crystal  symmetry  system  theory  remark  result
Ga₂AlB₂As₅  R3m, rhombohedral  Ge replacing Ga (site 2 of 2), 1-in-6 replacement  HSE06  -  calculated largest eigenvalue gap in the neighborhood of the Fermi level 0.692 eV; calculated E_LUMO − E_HOMO 0.000 eV
K3BAs2  C2/c  (110) surface, 19.0 Å film  PBEsol  -  surface energy γ 0.24 J/m²
Mg₃GaAlN₄  Cc, monoclinic  neutral Mg vacancy (site 3 of 3), periodic cell with 36 atoms  LDA  doubtful: the moment doesn't fit the electron count, so bands are partly filled on this k-mesh  calculated largest eigenvalue gap in the neighborhood of the Fermi level 2.322 eV; calculated E_LUMO − E_HOMO 0.000 eV
Mg₃Sc₂Ru  P4/mmm, tetragonal  Cd replacing Mg (next to 12 Mg), 1-in-27 replacement  LDA  doubtful: it includes the strain energy of another functional's geometry  substitutional energy -0.33 eV